Computed values

According to HSE, Au1 Cu1 Zn2 (Pmmn, orthorhombic) ((001) plane strained biaxially by -0.8%) has a density of states N(E) averaged over approximately E_F ± 0.2 eV of 0.205 states/eV per atom.
At the DFT-LDA level, CdSbAs (P3m1) shows a density of states N(E) averaged over approximately E_F ± 0.2 eV of 0.365 states/eV per atom, an isotropic shear modulus μ (Hill approximation) of 30.41 GPa, a VRH-averaged elastic modulus E of 79.84 GPa, an elastic stiffness coefficient c11 of 113.6 GPa, an elastic stiffness coefficient c12 of 38.75 GPa and an elastic stiffness coefficient c13 of 60.42 GPa.
According to DFT-LDA, Co1 Ni1 Sn2 (P2_1/m, monoclinic) has a density of states N(E) averaged over approximately E_F ± 0.2 eV of 0.659 states/eV per atom.
According to r²SCAN, Bi2RuFeO6 (R-3m) has a density of states N(E) averaged over approximately E_F ± 0.2 eV of 0.290 states/eV per atom, a near-E_F spin polarization of -100 % and a highest spin moment of any atom of 3.967 μ_B.
According to r²SCAN, Ag4 Pt3 Sr2 (Fmmm, orthorhombic) has a density of states N(E) averaged over approximately E_F ± 0.2 eV of 0.296 states/eV per atom.
According to GGA-PBEsol, Cu4 Sc3 (I4/mmm, tetragonal) has a density of states N(E) averaged over approximately E_F ± 0.2 eV of 0.730 states/eV per atom, a near-E_F spin polarization of 35.33 %, an isotropic shear modulus μ (Hill approximation) of 39.62 GPa, a VRH-averaged elastic modulus E of 104.0 GPa, an elastic stiffness coefficient c11 of 126.0 GPa and an elastic stiffness coefficient c12 of 86.61 GPa.
At the WC level, D022 VPt3 (I4/mmm) (+2.4% biaxial strain in the (001) plane) shows a density of states N(E) averaged over approximately E_F ± 0.2 eV of 0.955 states/eV per atom, an average electron speed at the Fermi level of 2.826 10⁵ m/s, a near-E_F spin polarization of 21.73 % and a highest spin moment of any atom of 0.326 μ_B. As measured, unstrained VPt3 (phase not stated) has an ordered moment of 1 μB (for V, 1.7 K, atomically ordered).
According to GGA-PBEsol, ZrNiGa (P-62m) (on the lattice of TiNiGa) has a density of states N(E) averaged over approximately E_F ± 0.2 eV of 0.526 states/eV per atom.
According to GGA-PBEsol, Co1 Fe3 Pt2 (P2/m, monoclinic) ((010) plane strained biaxially by -2.4%) has a density of states N(E) averaged over approximately E_F ± 0.2 eV of 0.574 states/eV per atom, a near-E_F spin polarization of -38.58 %, a highest spin moment of any atom of 2.778 μ_B and an average in-plane stress (tensile positive) of -9.699 GPa.
At the r²SCAN level, B2 CoGa shows a density of states N(E) averaged over approximately E_F ± 0.2 eV of 0.621 states/eV per atom and an average electron speed at the Fermi level of 2.642 10⁵ m/s.
At the AM05 level, Ag1 Cu4 Ir1 (P3m1, trigonal) (under uniaxial strain of +3% in the [11-20] direction) (remark: doubtful: the average over energy may be far from the value at the Fermi level itself, and can even change the other way) shows a density of states N(E) averaged over approximately E_F ± 0.2 eV of 0.544 states/eV per atom.
According to GGA-PBEsol, ordered Zr0.8Ti0.2Mg (P4/mmm, tetragonal) (+2% (001) biaxial strain, out-of-plane dimension fixed) has a density of states N(E) averaged over approximately E_F ± 0.2 eV of 0.723 states/eV per atom, a strain energy of 7.522 meV per atom and an average in-plane stress (tensile positive) of 2.834 GPa.